First-principles data

ordered Mg2AgIn0.5Ga0.5S4 (Amm2) by PET-OMat-S (machine-learned potential) → bulk modulus 54 GPa
Sc4SbP2S (Cmmm) by DFT (r2SCAN) → bulk modulus 93 GPa
ordered Al3.5In0.5BN2As3 (Pm) by SevenNet-0 (machine-learned potential) (remark: doubtful: it relaxed to a cell whose proportions differ from the given one's by over 8%) → bulk modulus 44 GPa
BiSbSTe2 (Cm) by PET-OMAD-S+D3(BJ) (machine-learned potential) → bulk modulus 47 GPa